Computed values

When the (100) surface of Ti6CoCu [I4/mmm] (6.3 Å film) is calculated with PET-OMat-S (machine-learned potential), the surface energy σ is 1.62 J m⁻².
When the (110) surface of Ba5Mg [C2/m] (8.3 Å film) is calculated with PET-OMat-S (machine-learned potential), the surface energy σ is 0.32 J m⁻².
We ran HSEsol on BiSb3S6 [P21/m, no. 11] and found that its K0 is 32 GPa.
When the (001) facet of CrAsSe [P213, no. 198] (film thickness 12.1 Å) is calculated with mBEEF, the ionization energy is 5.30 eV.
When the (100) facet of HfNb4N5 [I4/m, no. 87] (film thickness 10.5 Å) is calculated with HSE06 hybrid DFT, the E_vac − EF is 3.13 eV.
We ran SG4 on the (110) surface of Ba4PtAg2 [C2/m] (13.5 Å film) and found that its calculated band gap is 0.00 eV.
We ran N12 on Hf4Ni4BiSb3 [Fmm2, no. 42] (remark: doubtful: the average over energy may be far from the value at the Fermi level itself, and can even change the other way) and found that its mean density of states in a window of roughly ±0.4 eV centred on EF is 0.613 states/eV per atom.
We ran r2SCAN+SOC on the (110) facet of Hf2CN [P4/nmm, no. 129] (film thickness 9.1 Å) and found that its mean density of states in a window of roughly ±0.2 eV centred on EF is 0.138 states/eV per atom.